formula, symmetry, system, method, remark, result
Cl adatom on β-Si3N4(0001) bearing 6.0 OH and 6.0 NH groups per nm², -, coverage 0.67 per nm², r2SCAN+rVV10, "a self-trapped state could be lower; the gap nearly closes, so it's sensitive to the cell and method; the surface is metastable, as it has a lower form", net Bader charge on the adsorbate -0.74 e; vacuum level shift on adsorption 0.56 eV; magnitude of the adsorbate's Hirshfeld spin moment 0.01 μB
α-cristobalite SiO2(101) with 4.9 F per nm², -, "etch step (*O)2SiF2 + CF4(g) → (*O)SiF3 + *OCF3 (CF4 breaking the Si-O back bond; once the site has reacted with 1 HF), 1.63 nm² cell", transition-state theory on r2SCAN+rVV10, this method missed its lab check on barriers, "log10 of the rate of crossing the barrier in s⁻¹ (from the gas at 1 Torr, per free site, 25 °C) -50.0; log10 of the rate of crossing the barrier in s⁻¹ (from the gas at 1 Torr, per free site, 250 °C) -27.9; log10 of the rate of crossing the barrier in s⁻¹ (from the gas at 1 Torr, per free site, 600 °C) -15.9; log10 of the rate constant of crossing the barrier in s⁻¹ (from the adsorbed state, 25 °C) -43.4; log10 of the rate constant of crossing the barrier in s⁻¹ (from the adsorbed state, 250 °C) -19.9; log10 of the rate constant of crossing the barrier in s⁻¹ (from the adsorbed state, 600 °C) -7.4"
indium(III) phosphide (InP), #216, "Zr_In at the (111) CTB, a rotation twin, charge +1, relative to its site in the bulk on the polar fault's lower-energy side", r2SCAN (VASP), not checked against measurements; uncertain by about 0.005 eV from the potential step across the fault, "site energy (1.3 Å from the fault's middle towards the anion face, in hexagonal stacking) -0.043 eV; site energy (2.1 Å from the fault's middle towards the cation face, in cubic stacking) -0.030 eV; site energy (4.7 Å from the fault's middle towards the anion face, in cubic stacking) 0.007 eV; site energy (5.6 Å from the fault's middle towards the cation face, in cubic stacking) 0.002 eV"
D513 Ni2Al3(11-20) / 4 atomic planes of hcp Ru(0001) / D513 Ni2Al3(11-20) junction, -, "listed from the bottom up, matched at 2:11:2 surface cells, strained by up to 3%, each crystal's close-packed rows turned from the last one's by 2° then 2°", LAK + Landauer transport, the same calculation in r2SCAN missed its lab check on sharp joins of pure metals; an idealized interface, specific resistance 3.26 fΩ m²; mean electron reflection probability 64.0 %; Landauer conductance per area 0.1962 ×10¹⁵ S/m²
the gas-phase addition MoO2F2 + BCl3 → MoO(BCl2O)ClF2, -, -, ωB97X-D3(BJ), -, Hirshfeld charge on the Mo in the first reactant 1.10 e; B-Cl distance (reacting bond in the second reactant) 1.74 Å; B-Cl Mayer bond order (reacting bond in the second reactant) 1.33; Hirshfeld charge on the B in the second reactant 0.16 e
AlH2(dmap) adsorbed on Cu(111), -, dmap: 1-dimethylamino-2-propoxide, detailed balance with unit sticking on RPBE//rev-vdW-DF2, "the same calculation in rev-vdW-DF2 missed its lab check on binding energies; some starts fell apart, so it may be short-lived", log10 of the desorption rate constant in s⁻¹ (200 °C) 12.2; log10 of the desorption rate constant in s⁻¹ (300 °C) 13.1; log10 of the desorption rate constant in s⁻¹ (400 °C) 13.7
isolated Ru adatom on Ru(0001) with 0.25 ML of Si substituted into the surface layer, -, -, GGA-PBEsol, the added element's arrangement is assumed, energy change on exchange with a surface atom -1.196 eV
amorphous indium gallium zinc oxide with an atomic ratio of In:Ga:Zn = 10:1:1, -, "O atom (bonded to 4 In; 3.86 Å from the defect) at an O vacancy (charge 0; the missing O was bonded to 2 In and 1 Zn; nearest metals In at 1.7 Å, In at 1.9 Å, Zn at 2.1 Å, In at 3.4 Å and In at 3.5 Å)", r²SCAN, such values missed their lab check; a learned potential made the glass; it may ionize in a larger cell, quadrupole coupling C_Q of ¹⁷O 1.91 MHz; field-gradient asymmetry η 0.67
zinc blende GaN with Mg on 4.17% of the cation sites and Nb on 2.08% of the cation sites, -, "stress-free, one quasi-random Ga45Mg2NbN48 cell", GGA-PBEsol, the same calculation in HSE06 missed its lab check, calculated band gap (counting any defect levels) 1.40 eV
"P42/nmc tetragonal Hf0.5Zr0.5O2, Sr on 6.25% of cation sites, compensating O vacancies on 3.12% of O sites", -, "stress-free, one quasi-random Hf15Zr15Sr2O62 cell", GGA-PBEsol, "the same calculation in r2SCAN+rVV10 missed its lab check; the tetragonal cell is distorted, and is tetragonal only on average", mean static permittivity (at fixed strain) 33.9; lowest principal static permittivity (at fixed strain) 28.5; middle principal static permittivity (at fixed strain) 33.4; highest principal static permittivity (at fixed strain) 39.7
diamond cubic silicon, #227, "interstitial chlorine (Cl_i), in the lowest form on its migration path", HSE, the same calculation in r2SCAN missed its lab check, "lowest principal value of the elastic dipole (positive if it expands the crystal) (charge +1, Fermi level at the valence band top) 5.0 eV; middle principal value of the elastic dipole (positive if it expands the crystal) (charge +1, Fermi level at the valence band top) 6.3 eV; highest principal value of the elastic dipole (positive if it expands the crystal) (charge +1, Fermi level at the valence band top) 26.4 eV"
pristine W(110), -, "tetrakis(dimethylamido)zirconium adsorbed on a full inhibitor layer of aniline (bound by aniline → C6H6N* + ½ H2; 2.0 per nm²), less one molecule per cell,, 1.48 nm² cell, gas at 10 Pa", transition-state theory on rev-vdW-DF2//r2SCAN+rVV10, not checked against measurements; with estimated vibrations, "log10 of the equilibrium fractional coverage by the intact molecule, ignoring reactions (250 °C) 0.0"
Si0.5Ge0.5(100)-(2×1) with its dimer atoms each bearing one H, -, "etch step (*Si)2(*SiH)GeH + F2(g) → (*Si)(*SiH)GeHF + *SiF (F2 breaking the Ge-Si back bond), at a site where one Ge atom starts bonded to H at 1.54, Si at 2.40, Si at 2.41, Si at 2.44 Å, 1.22 nm² cell", HSE06-D3(BJ)//r2SCAN+rVV10, not checked against measurements; one random arrangement of the alloy, reaction energy (from the separated reactants to the product) -5.92 eV
calcium monosilicide (CaSi), #63, 0.2 at.% excess Ca, PBEsol + dilute-defect thermodynamics, the same calculation in r2SCAN missed its lab check on diffusion in compounds, "effective activation energy at 300 °C of diffusion by the Ca vacancy, formation plus migration (along c) 4.04 eV; effective activation energy at 300 °C of diffusion by the Si vacancy, formation plus migration (along c) 0.81 eV; effective activation energy at 300 °C of diffusion by the Ca antisite-vacancy pair, formation plus migration (along c) 1.68 eV; effective activation energy at 300 °C of diffusion by the divacancy, formation plus migration (along c) 3.62 eV; effective activation energy at 300 °C of diffusion by the Ca interstitial, formation plus migration (along c) 3.35 eV"
bare α-Al2O3(0001), -, "Cl atom (in Cl3Sn; bonded to Sn, and to Al of the surface; one of 3 alike) of reacted SnCl4 (split into Cl3Sn (on Al and O) and Cl (on Al)), coverage 0.73 per nm²", r2SCAN on r2SCAN+rVV10 geometries, "other products may be lower; less sure, as electrons probably drifted into a level that the hole pulls down", "Bader charge of Cl (with the core hole, counting its charge) 0.05 e; adsorbate's gain of Bader electrons with the core hole (which overstates the charge transfer) 0.29"
Cp adsorbed on Mo(110) precovered with 10.7 O per nm², -, 1.12 nm² cell, rev-vdW-DF2, the layer has a lower arrangement that the search missed, net Bader charge on the adsorbate -0.53 e; work function change on adsorption -0.47 eV; highest harmonic wavenumber of the adsorbate 3102 cm-1
"AlN(0001) with a mixed 3:1 NH2:NH3 termination, one group on every top Al atom", -, "reaction N-H* + SiMe3(NMe2) → N-SiMe3* + HNMe2 (SiMe3(NMe2) = (dimethylamino)trimethylsilane), 1.00 nm² cell, gas at 10 Pa", transition-state theory on rev-vdW-DF2//r2SCAN+rVV10, this method missed its lab check on sticking probabilities; a lower path may exist; the polar slab has an unscreened field, "log10 of the net rate per site in s⁻¹, ignoring competing reactions (150 °C) -29.5; log10 of the net rate per site in s⁻¹, ignoring competing reactions (250 °C) -24.5; log10 of the net rate per site in s⁻¹, ignoring competing reactions (350 °C) -21.1; log10 of the net rate per site in s⁻¹, ignoring competing reactions (450 °C) -18.6"
wurtzite GaN, P63mc, "Si on Ga's site next to a vacancy of N, net spin 1 μB at charge +3 and 0 μB at charge +2, in a metastable form at charge +3", HSE, "one charge is never the lowest (negative U); the pair isn't bound at some charges; from an extrapolated curve; such barriers missed their lab check, and real ones can be far lower", classical capture barrier from the configuration-coordinate curves (electron capture at charge +3) 1.29 eV
gas-phase dissociative ionization e⁻ + Al(SiMe3)Cl → AlCl + SiMe3⁺ + 2 e⁻, -, -, ωB97M-V//ωB97X-D3(BJ), not checked against measurements, thermochemical threshold energy at 0 K 7.00 eV
molybdenum phosphide (MoP), #187, "free-standing (11-20) nanofilm (thickness 0.49 nm), 3 atomic layers, 300 K, current along [0001], by projection on atomic spheres", r²SCAN, -, "share of the ballistic conductance (layer 1 from the top, Mo/P) 25.4 %; share of the ballistic conductance (layer 2 from the top, Mo/P) 49.2 %"
low-density a-InGaZnO4 model with ρ = 4.75 g·cm⁻³, -, "Ga atom (bonded to 4 O at 1.82 to 1.86 Å), defect-free, quenched sample 8", r2SCAN with semicore states, such values missed their lab check; a learned potential made the glass, quadrupole coupling C_Q of ⁷¹Ga -9.5 MHz
Cu3Al, #59, "0.2 at.% excess Cu, with the a axis shorter than b", PBEsol + transition-state theory with r2SCAN vibrations, the same calculation in r2SCAN missed its lab check on diffusion in compounds; leaves out a mechanism that could be faster; a lower path may exist, Arrhenius activation energy at 300 °C of the net-transport (not tracer) diffusivity of Al (along c) 2.59 eV; log10 of the net-transport (not tracer) diffusivity of Al in cm²/s at 100 °C (along c) -33.3; log10 of the net-transport (not tracer) diffusivity of Al in cm²/s at 300 °C (along c) -22.7; log10 of the net-transport (not tracer) diffusivity of Al in cm²/s at 400 °C (along c) -19.2
free-standing (010) slab of monoclinic (P21/c) HfO2 with 6 cation layers, -, with 1 × (O replaced by 2 F) on each face per 26 Å² cell, r2SCAN+rVV10, not checked against measurements, "spacing between cation layers 1 and 2 (counted from the surface, mean of both faces) 2.589 Å; spacing between cation layers 2 and 3 (counted from the surface, mean of both faces) 2.599 Å; spacing between cation layers 3 and 4 (counted from the surface, mean of both faces) 2.586 Å"
solid Ti(C5Me5)2(OtBu), -, "molecular crystal, space group P21/c, 4 formula units per primitive cell", r2SCAN+rVV10//rev-vdW-DF2, the same calculation in rev-vdW-DF2 missed its lab check on differences between like compounds, static sublimation energy (no vibrations) 130.3 kJ/mol; sublimation enthalpy at 298 K (estimated as the static energy minus 2RT) 125.3 kJ/mol